r2SCAN+rVV10 gives a bilayer with Mo0.75W0.25Se2 on top of PtSSe an interfacial binding energy (E_b) of 16.0 meV Å⁻², an interlayer distance d of 3.52 Å and an interface dipole (ID) of -0.0344 eV.

r2SCAN+rVV10 predicts that Ti8C5 (0001)/BaCO3 (100), lattice match 2 (remark: this method failed a lab check: work of separation) has a work of separation of 2.38 J/m2.

r2SCAN+rVV10 with HSE06 band edges predicts that a bilayer with phosphorene on top of Bi2Te2S has a conduction band step from Bi2Te2S to phosphorene of 1.09 eV.

r2SCAN+rVV10 gives TaIrTe4 (001)/Ti (0001) a work of separation of 1.96 J/m2, a shortest nearest-neighbor distance across the interface of 2.60 Å and a contact potential of -0.0783 eV.

r2SCAN+rVV10 gives the HfO2 (210) (polar orthorhombic hafnia structure)–Au (111) interface an equilibrium interfacial distance d_0 of 2.16 Å.

r2SCAN+rVV10 gives the SnO2-ended BaSnO3 (001) (cubic perovskite type)–Pb (111) interface (remark: this method failed a lab check: a work of adhesion's change between two substrates) a work of separation of 0.860 J/m2, a work of adhesion (capped at twice the metal surface energy) of 0.856 J/m2 and an equilibrium contact angle of 32.9 deg.

r2SCAN+rVV10 with HSE06 band edges gives Fm-3m BaTe(100) on P2/c ScNbO4(010) a valence band step from ScNbO4 to BaTe of 3.15 eV and a conduction band step from ScNbO4 to BaTe of 0.0563 eV.

r2SCAN+rVV10 with HSE06 band edges predicts that the Ag2BaS2 (10-11)/Mg3Sb2 (10-11) heterointerface has a valence band step from Mg3Sb2 to Ag2BaS2 of -1.74 eV and a conduction band step from Mg3Sb2 to Ag2BaS2 of -0.272 eV.

r2SCAN+rVV10 gives monolayer SnO on ZrTe2 a work of adhesion W_adh for rigid separation of 0.218 J/m2, a monolayer–substrate separation of 3.69 Å, a contact work function of 5.02 eV and a vacuum level change (sheet-covered minus bare surface) of -0.183 eV.

r2SCAN+rVV10 gives In (101)/CuS (0001), lattice match 2 a shortest nearest-neighbor distance across the interface of 2.66 Å.

r2SCAN+rVV10 gives Li2PdO2 (011)/MoSe2 (0001) a work of separation of 0.454 J/m2, a shortest nearest-neighbor distance across the interface of 2.67 Å and a dipole-induced potential shift at the interface of -0.469 eV.

r2SCAN+rVV10 gives Au (100)/CdO (100) (remark: this method failed a lab check: work of separation) a work of separation of 1.27 J/m2.

r2SCAN+rVV10 with HSE06 band edges predicts that I4mm Pb2ZrTiO6(100) [perovskite (110)] on F-43m InP(110), fit 2 has a valence band step from InP to Pb2ZrTiO6 of -1.72 eV.

r2SCAN+rVV10 predicts that Mo2C (010)/triclinic HfZrO4 (101) [baddeleyite (-101)] (remark: this method failed a lab check: work of separation) has a work of separation of 2.26 J/m2.

r2SCAN+rVV10 gives Pnma TiSi(001) on Fm-3m KBr(110) a shortest nearest-neighbor distance across the interface of 2.66 Å and a dipole-induced potential shift at the interface of 1.64 eV.

HSE06 + SOC predicts that InAs/In0.25Al0.75Sb, (001) orientation, at the in-plane lattice constant of Al0.8125Ga0.1875Sb has a conduction band step from InAs to In0.25Al0.75Sb of 1.45 eV, a valence band step from In0.25Al0.75Sb to InAs of -0.312 eV, a calculated energy gap of InAs of 0.193 eV and a calculated energy gap of In0.25Al0.75Sb of 1.33 eV.

r2SCAN+rVV10 predicts that Ru (10-10)/NaNO3 (10-14) has a shortest nearest-neighbor distance across the interface of 2.18 Å and a dipole-induced potential shift at the interface of 1.18 eV.

r2SCAN+rVV10 with HSE06 band edges gives Pm-3m Sr3BiN(110) on F-43m InP(110) a valence band step from InP to Sr3BiN of 1.43 eV and a conduction band step from InP to Sr3BiN of 0.777 eV.

r2SCAN+rVV10 with HSE06 band edges gives an Au (110) contact to Ag2O3 (010) (remark: this method failed a lab check: a barrier's change between two metals on one substrate) an electron injection barrier of 0.540 eV and a hole injection barrier of 1.16 eV.

r2SCAN+rVV10 gives In (101)/Ta2B (101) a work of separation of 2.85 J/m2, a shortest nearest-neighbor distance across the interface of 2.46 Å and a contact potential of 0.326 eV.

r2SCAN+rVV10 with HSE06 band edges predicts that Fm-3m Au(100) on Fm-3m CaTe(100) (remark: this method failed a lab check: a barrier's change between two metals on one substrate) has an electron injection barrier of 0.956 eV and a hole injection barrier of 1.07 eV.

r2SCAN+rVV10 predicts that NaH (100)/InSe (0001) [P63/mmc] has a work of separation of 0.220 J/m2, a shortest nearest-neighbor distance across the interface of 3.11 Å and a dipole-induced potential shift at the interface of -0.194 eV.

r2SCAN+rVV10 predicts that SrTiN2 (001)/AlSb (100) has a dipole-induced potential shift at the interface of -2.92 eV.

r2SCAN+rVV10 gives Bi (01-12)/Mg3P2O8 (011) a shortest nearest-neighbor distance across the interface of 2.65 Å and a dipole-induced potential shift at the interface of -0.185 eV.